Computed values

| crystal | space group | theory | L* | CIE a* | b* | chroma in the CIE L*a*b* colour space |
|---|---|---|---|---|---|---|
| Ca₂CuGe₃ | Fmmm, no. 69 | r2SCAN | 74 | -2 | -2 | 3 |
| Ga₂IrPdSr | P4/nmm, no. 129 | r2SCAN | 84 | -3 | 9 | 9 |
| Ga₂La₂Mg₃ | C2/m, no. 12 | r2SCAN | 83 | -3 | 2 | 4 |
| Mg3Pd4Ag | R-3m | r2SCAN | 82 | -1 | 4 | 4 |
| Au₂La₃Sc | Ibam, no. 72 | r2SCAN | 81 | 0.00 | 4 | 4 |
| NiSc₂ | Pnma, no. 62 | r2SCAN | 75 | 1 | 4 | 4 |
| SrCu2GeP | I4mm | r2SCAN | 69 | 3 | -2 | 3 |
| CuPTi | Pnma, no. 62 | r2SCAN | 72 | 2 | 1 | 2 |
| Cu2Ag7 | I4/mmm | r2SCAN | 94 | 1 | 13 | 13 |
| Be₁₇Ti₂ | R3̄m, no. 166 | r2SCAN | 76 | 0.00 | 2 | 2 |
| Ba4SrMg5 | P4/mmm | r2SCAN | 79 | -6 | 2 | 6 |
| B₆V₂Y | P6/mmm, no. 191 | r2SCAN | 76 | 0.00 | 2 | 2 |
| Al₂PdRu | P4/mmm, no. 123 | r2SCAN | 75 | 1 | 9 | 9 |
| Mg₁₁SrZn | C2/m, no. 12 | r2SCAN | 93 | 0.00 | 0.00 | 0.00 |
| BaF₁₂Pd₄ | Im3̄m, no. 229 | r2SCAN | 72 | -8 | 2 | 8 |
| Ba₃Pt₄Zn₄ | I4̄3m, no. 217 | r2SCAN | 76 | -3 | 2 | 4 |